## Ba₆AsP₂Cl₃ (C2/m, No. 12)
r2SCAN+rVV10 results
formation energy: -2.01 eV per atom